Calculated properties

Compound, Case, Functional, Remark, Bond-averaged O–Ge ICOHP for added O with 2-fold Ge coordination and at least one bonded Ge more than 0.6 Å above it [eV], Mean O–Ge bond index ICOBI for added O located more than 0.6 Å below the topmost of its 2 bonded Ge
"Ge(100)-(2×1), with one Cl on each dimer atom, after adsorbing 18.8 O per nm²", 1.28 nm² cell, r2SCAN+rVV10, "a rebuilt layer, which a real surface needn't reach; from a provisional projection", -7.51, 0.77